{"formula": "Si•(Si₂O) dangling bond near the SiO₂/Si₀.₇₅Ge₀.₂₅(001) interface with the Si₀.₇₅Ge₀.₂₅ held to the Si in-plane lattice", "case": "0.7 Å into the Si0.75Ge0.25 from interface 2, total charge +1, reaction: Si-H → bare Si + H on a nearby anion", "xc": "HSE06", "remark": "one path at one site in one model; this method missed its lab check", "transition-state energy relative to the neutral passivated site and a hole at the Si₀.₇₅Ge₀.₂₅ valence-band maximum [eV]": 1.95, "energy of the final state relative to the neutral passivated site alone and a hole at the valence-band edge of Si₀.₇₅Ge₀.₂₅ [eV]": 1.92}